Calculated properties

At the r2SCAN level, Pb$_4$SnSeTe$_4$ in #107 shows a formation energy from the elements of -0.48 eV/atom. At the HSE06 level, Hf5Zr2N7 in I4/mmm shows a formation energy from the elements of -1.79 eV/atom. According to HSE06, Co$_3$Ni$_2$O$_8$ in #12 (remark: doubtful: it includes the strain energy of another functional's geometry) has a formation energy from the elements of -1.07 eV/atom. According to PET-MAD-S 1.6 (machine-learned potential), Cu$_4$SnGeTe$_6$ in #8 has a formation energy from the elements of -0.15 eV/atom.